Simulation summary

| Crystal | System | Theory | Remark | log10 of the permeation rate per pore in s⁻¹ from the gas at 1 bar and 25 °C | log10 of the permeation rate per pore in s⁻¹ from the gas at 1 bar and 400 °C |
|---|---|---|---|---|---|
| one Cl2 molecule on free-standing monolayer h-BN with a ten-atom hole (two fused rings) whose 8 rim atoms each carry one H | the relaxed defect's two sides differ, and one is called the upper | transition-state theory on HSE06-D3(BJ) on r²SCAN+rVV10 geometries | not checked against measurements; the molecule can also react with the sheet; rough, by a factor of ten or more; no tunnelling | 0.3 | 3.2 |